Simulation summary

formula, space group, method, result
O12ReSc6, R-3, r2SCAN meta-GGA, m* of holes parallel to the (001) plane 44 m_e; hole mass parallel to the c-axis 42 m_e
Cl6CoTc, C2/m, r²SCAN+U+rVV10, me*[010] 25 m_e; out-of-plane (⊥ ab) electron effective mass m* 33 m_e; conduction-band effective mass along a 47 m_e
Rh2GeBi, Pmc21, r2SCAN meta-GGA, principal EFG component Vzz at the Ge site 15.0 ×10²¹ V/m²; (Vxx − Vyy)/Vzz at the Ge site 0.43; Ge quadrupolar coupling constant CQ (absolute value) 71.1 MHz; maximum germanium nuclear quadrupole resonance (NQR) frequency 11.7 MHz; principal EFG component Vzz at the Bi site 23.1 ×10²¹ V/m²; (Vxx − Vyy)/Vzz at the Bi site 0.76
dysprosium phosphide, Fm-3m, r2SCAN meta-GGA, imaginary part of the interband dielectric function at 3 eV 8.7; imaginary part of the interband dielectric function at 5 eV 8.7